Computed values

reaction of H₃PO₄ with Ge(OH)₃–OSiH₃ (model compound for oxidized SiGe) that cleaves the Ge–O linkage in aqueous solution, 4 further explicit waters, etchant at 1 mol/L, associative path by r²SCAN-D4/SMD//B3LYP-D4 (remark: this method missed its lab check; the change with temperature is unreliable) -> lg(k/s⁻¹) per bond from Eyring theory at 80 °C and c(etchant) = 1 mol/L 5.2, lg(k/s⁻¹) per bond from Eyring theory at 160 °C and c(etchant) = 1 mol/L 4.5
aqueous Si–N bond cleavage in Si(NH₂)₂F-NH₂ (Si3N4 cluster model) by H2O with the assistance of H₃PO₄, 3 further explicit waters, etchant at 1 mol/L, associative path by PBE0-D3(BJ)/SMD//B3LYP-D4 (remark: this method missed its lab check; the change with temperature is unreliable; another of the molecules may react from a side branch more easily; ωB97M-V's Si-N barriers are far below those from measured etch rates) -> lg(k/s⁻¹) per bond from Eyring theory at 80 °C and c(etchant) = 1 mol/L 5.2, lg(k/s⁻¹) per bond from Eyring theory at 160 °C and c(etchant) = 1 mol/L 6.5